DFT results

1. Si2N2O, recoiling Si atom, sinoite structure, axes c < b < a, bonded to 3 N and 1 O, 200-atom cell at 0 K, kicked along [-1 -0.34 0.94], 36° from pointing at a bonded neighbour, on a line that passes 0.9 Å from the N atom 3.8 Å ahead: r2SCAN molecular dynamics (remark: this method missed its lab check in oxides; from the kinematics of one head-on collision with a free atom) lowest Xe ion impact energy that can deliver the threshold recoil for any residual damage 53.6 eV, E_min of electrons to transfer E_d (any surviving defect) 306 keV